Simulation summary

formula & space group & system & functional & lowest optical phonon at the zone centre (negative if imaginary) [cm⁻¹] \\
\hline
trigonal ordered In0.75Ga0.25Se & P3m1, No. 156 & under biaxial strain of -3% in the (0001) plane & PET-OMat-S+D3(BJ) (machine-learned potential) & 17.12 \\
Li2Ca4HgCd & R-3m & - & PBE & 50.00 \\